{"compound": "the reaction cyclo[C(CH2CH3)(SiCl3)CHCHCHCH]* → cyclo[C(CH2CH3)(SiCl2)CHCHCHCH]* + Cl* on Ni/Si-terminated NiSi(010) (axes b < a < c)", "method": "rev-vdW-DF2", "remark": "this method missed its lab check", "transition-state energy relative to the adsorbed reactant [eV]": 1.36, "transition-state energy relative to the gas-phase reactant [eV]": -0.77}
{"compound": "surface reaction SiClCH3* → CH3* + SiCl* on the Si termination of HfSi(210) indexed with b < c < a", "method": "optB88-vdW//rev-vdW-DF2", "remark": "not checked against measurements", "Δ_rE for separately adsorbed species [eV]": 0.81}
{"compound": "beta-trisilicon tetranitride", "system": "substitutional carbon on the silicon site paired with substitutional germanium on the silicon site, net spin 0 μB at charge -2 and 1 μB at charge -3, in a metastable form at charge -2", "method": "HSE06", "remark": "one charge is never the lowest (negative U); one vibration describes it poorly; from an extrapolated curve; such values missed their lab check", "Huang-Rhys parameter for charge state -3, from the relaxed geometry of charge state -2": 54}
{"compound": "third transition state in the aqueous cleavage of the Si-C bond of Si(OH)3-CH3 (a cluster model of a low-k organosilicate) by acid hydrolysis with H3O⁺", "system": "2 further explicit waters, etchant at 1 mol/L, dissociative path; at this point: Si-O forms and 2 H transfers", "method": "B3LYP-D4/C-PCM", "d(Si–C) for the bond to the leaving group [Å]": 3.081, "absolute value of the imaginary frequency [1/cm]": 90, "length of the forming Si–O bond [Å]": 3.190, "forming bond–leaving group bond angle [°]": 147}